m-HfO2, oxygen interstitial (O_i), charge -1, spin 1/2, about C1 symmetry, nucleus: Hf with 8 O at 2.05 to 2.32 Å, 2.18 Å from the atom with the most spin by PBEsol on HSE06 geometries (remark: this charge is never the stable one) → spin density integrated over the atom's Voronoi cell -0.009 electrons
diamond cubic Si (Fd-3m), interstitial vanadium (V, which isn't a vacancy), charge +2, spin 3/2, about Td symmetry, nucleus: Si with 4 Si at 2.34 to 2.42 Å and 1 V at 2.48 Å, 2.48 Å from the atom with the most spin, mean of 4 alike by DFT-HSE06 → spin density integrated over the atom's Voronoi cell 0.016 electrons, integrated s spin density inside the atomic PAW sphere -0.006 electrons, integrated p spin density inside the atomic PAW sphere -0.017 electrons, d-orbital spin population in the atom's PAW sphere 0.011 electrons
4H-SiC, fluorine-vacancy pair (F_C–V_Si), 4H polytype, charge +2, spin 3/2, on the hexagonal site of Si and the quasi-cubic site of C, about Cs symmetry, nucleus: Si with 4 C at 1.85 to 1.90 Å, 1.85 Å from the atom with the most spin, mean of 2 alike, the lower in isotropic coupling's size of 2 such by DD-PBE0 on HSE06 geometries (remark: a state with opposed spins is lower; not HSE06's ground state) → spin density integrated over the atom's Voronoi cell 0.011 electrons
hexagonal La2O3 (P-3m1), F on O's site, charge 0, spin 1/2, on the O site with 6 La at a mean 2.73 Å, about C3v symmetry, nucleus: La with 7 O at 2.37 to 2.86 Å, with the most spin, mean of 3 alike by PBEsol on HSE06 geometries (remark: this charge is never the stable one; the defect's images may have set the spin's place) → spin density integrated over the atom's Voronoi cell 0.086 electrons
Si2N2O (Cmc21), O on N's site next to a vacancy of N, charge -1, spin 1/2, about C1 symmetry, nucleus: Si with 1 O at 1.63 Å and 3 N at 1.71 to 1.73 Å, 5.26 Å from the atom with the most spin by DD-PBE0 on HSE06 geometries → spin density integrated over the atom's Voronoi cell 0.013 electrons
HfZrO4 (Pc), C on O's site, polar orthorhombic phase, Hf and Zr in alternate (001) planes, charge +3, spin 1/2, on the O site with 2 Hf and 2 Zr at a mean 2.19 Å, about C1 symmetry, nucleus: Hf with 7 O at 2.04 to 2.27 Å, 4.8 Å from the atom with the most spin by DFT-HSE06 → spin density integrated over the atom's Voronoi cell 0.003 electrons, d-orbital spin population in the atom's PAW sphere 0.003 electrons
bixbyite In2O3 (Ia-3, no. 206), germanium-fluorine pair (Ge_In–F_i), charge +1, spin 1/2, on the In site with 6 O at a mean 2.18 Å, about C1 symmetry, nucleus: F with 2 In at 2.10 to 2.14 Å and 1 O at 2.34 Å, part of the defect, 2.34 Å from the atom with the most spin by r2SCAN on HSE06 geometries (remark: a lower, rearranged state exists) → spin density integrated over the atom's Voronoi cell 0.056 electrons
theta-Al2O3, aluminum monovacancy (V_Al), charge -1, spin 1, on the Al site with 4 O at a mean 1.77 Å, about C2h symmetry, nucleus: Al with 4 O at 1.73 to 1.80 Å, 3.2 Å from the atom with the most spin, mean of 2 alike by DD-PBE0 on HSE06 geometries → spin density integrated over the atom's Voronoi cell -0.001 electrons
cubic Y2O3, oxygen divacancy (V_O–V_O), charge +1, spin 1/2, about C2 symmetry, nucleus: Y with 5 O at 2.21 to 2.29 Å, 4.15 Å from the atom with the most spin, mean of 2 alike by r2SCAN on HSE06 geometries → spin density integrated over the atom's Voronoi cell 0.077 electrons
HfSiO4 (I41/amd, no. 141), silicon-on-hafnium antisite defect (Si_Hf), charge +1, spin 1/2, about C1 symmetry, nucleus: Si with 5 O at 1.74 to 1.87 Å and 1 Si at 2.54 Å, part of the defect, 3.05 Å from the atom with the most spin by DD-PBE0 on HSE06 geometries (remark: a lower, rearranged state exists) → spin density integrated over the atom's Voronoi cell -0.002 electrons
beta-Si3N4 (P63/m, no. 176), magnesium-hydrogen pair (Mg_Si–H_i), charge 0, spin 1/2, about Cs symmetry, nucleus: Si with 4 N at 1.73 to 1.74 Å, 3.33 Å from the atom with the most spin, mean of 2 alike by DD-PBE0 on HSE06 geometries → spin density integrated over the atom's Voronoi cell 0.000 electrons
alpha-quartz SiO2 (P3221), As on Si's site, charge 0, spin 1/2, about C2 symmetry, nucleus: Si with 4 O at 1.60 to 1.62 Å, 4.55 Å from the atom with the most spin, mean of 2 alike by PBEsol on HSE06 geometries (remark: this charge is never the stable one) → spin density integrated over the atom's Voronoi cell 0.000 electrons
diamond (C), divacancy (V_C–V_C), charge +1, spin 1/2, about Cs symmetry, nucleus: C with 4 C at 1.54 to 1.56 Å, 2.43 Å from the atom with the most spin, mean of 2 alike, the lower in isotropic coupling's size of 2 such by r2SCAN on HSE06 geometries (remark: may be spin-contaminated) → spin density integrated over the atom's Voronoi cell 0.023 electrons
monoclinic ZrO2 (P21/c, no. 14), oxygen divacancy (V_O–V_O), charge -1, spin 1/2, on the O site with 4 Zr at a mean 2.21 Å and the O site with 4 Zr at a mean 2.21 Å, about Ci symmetry, nucleus: Zr with 7 O at 2.05 to 2.28 Å, 4.07 Å from the atom with the most spin, mean of 2 alike by PBEsol on HSE06 geometries → spin density integrated over the atom's Voronoi cell 0.003 electrons
zinc-blende GaAs (F-43m), As on Ga's site, charge +1, spin 1/2, about Td symmetry, nucleus: Ga with 4 As at 2.45 to 2.46 Å, 4.7 Å from the atom with the most spin, mean of 6 alike by r2SCAN on HSE06 geometries → spin density integrated over the atom's Voronoi cell 0.000 electrons
rutile (TiO2), aluminum-vacancy pair (Al_Ti–V_O), charge 0, spin 1/2, about C1 symmetry, nucleus: Ti with 6 O at 1.86 to 2.04 Å, 2.8 Å from the atom with the most spin by DD-PBE0 on HSE06 geometries → spin density integrated over the atom's Voronoi cell 0.186 electrons
zinc-blende SiGe (F-43m, no. 216), iron in an interstitial position (Fe_i), an ordered alloy, charge 0, spin 1, about Td symmetry, nucleus: Si with 4 Ge at 2.40 Å, 8.2 Å from the atom with the most spin, mean of 24 alike by DD-PBE0 on HSE06 geometries → spin density integrated over the atom's Voronoi cell -0.001 electrons
GaP, gallium interstitial (Ga_i), charge +2, spin 1/2, about Td symmetry, nucleus: Ga with 4 P at 2.34 to 2.45 Å, 4.86 Å from the atom with the most spin, mean of 4 alike by DD-PBE0 on HSE06 geometries → spin density integrated over the atom's Voronoi cell 0.052 electrons
InP, indium monovacancy (V_In), charge -1, spin 1, about C2v symmetry, nucleus: P with 3 In at 2.56 Å, with the most spin, mean of 2 alike by DFT-HSE06 (remark: a lower, rearranged state exists; the ground state is unsure) → spin density integrated over the atom's Voronoi cell 0.747 electrons, integrated s spin density inside the atomic PAW sphere 0.021 electrons, integrated p spin density inside the atomic PAW sphere 0.370 electrons, d-orbital spin population in the atom's PAW sphere -0.001 electrons
Ge, vacancy (V_Ge), at the measured lattice, charge -1, spin 1/2, about Cs symmetry, nucleus: Ge with 4 Ge at 2.45 to 2.47 Å, 4.2 Å from the atom with the most spin, mean of 2 alike by DFT-HSE06 (remark: probably depends on the cell's size; sensitive to the k-mesh) → spin density integrated over the atom's Voronoi cell 0.036 electrons, integrated s spin density inside the atomic PAW sphere 0.002 electrons, integrated p spin density inside the atomic PAW sphere 0.021 electrons, d-orbital spin population in the atom's PAW sphere 0.001 electrons
AlN, silicon substitutional on nitrogen (Si_N), charge 0, spin 1/2, about C1 symmetry, nucleus: Al with 4 N at 1.87 to 1.90 Å, 4.84 Å from the atom with the most spin, mean of 2 alike by DD-PBE0 on HSE06 geometries → spin density integrated over the atom's Voronoi cell 0.006 electrons